Calculated properties

Task: estimate the DFT-LDA result for FePt2Ga in I4/mmm, no. 139.
Answer: heat of formation -0.37 eV atom⁻¹

Q: What does HSE06 hybrid DFT give for NiAlGe in F-43m?
A: The heat of formation is -0.47 eV atom⁻¹.

Task: estimate the DFT-LDA result for HfPtTe4 in P2/m, no. 10.
Answer: heat of formation -0.44 eV atom⁻¹

Task: estimate the MACE-MPA-0+D3(BJ) (machine-learned potential) result for Rb2SBr4 in I4/mmm, no. 139.
Answer: heat of formation -1.28 eV atom⁻¹

Q: What does PET-OMat-S (machine-learned potential) give for W3Si5C8 in P3m1?
A: The heat of formation is 0.16 eV atom⁻¹.

Q: What does r2SCAN meta-GGA give for CuAgCdGeSe2Te2 in P1, no. 1?
A: The heat of formation is -0.30 eV atom⁻¹.

Task: estimate the vdW-DF-cx result for Nb2Ni2Zn3 in C2/m, no. 12 (remark: doubtful: it includes the strain energy of another functional's geometry).
Answer: heat of formation -0.17 eV atom⁻¹

Task: estimate the MACE-MPA-0 (machine-learned potential) result for Ti3TaCo4Al4 in Pmm2 (remark: doubtful: it relaxed to a cell whose proportions differ from the given one's by over 8%).
Answer: heat of formation -0.29 eV atom⁻¹

Task: estimate the AM05 result for Cd4SnS5 in I4/mmm, no. 139 (remark: doubtful: it includes the strain energy of another functional's geometry).
Answer: heat of formation -0.51 eV atom⁻¹

Task: estimate the rSCAN result for NbMnC in P-62m, no. 189 (remark: doubtful: it includes the strain energy of another functional's geometry).
Answer: heat of formation -0.23 eV atom⁻¹

Q: What does BEEF-vdW give for SrCaMgIn7 in P-4m2 (remark: doubtful: it includes the strain energy of another functional's geometry)?
A: The heat of formation is -0.19 eV atom⁻¹.

Task: estimate the MS0 result for Ti4B2SnPb in P2/m, no. 10.
Answer: heat of formation -0.46 eV atom⁻¹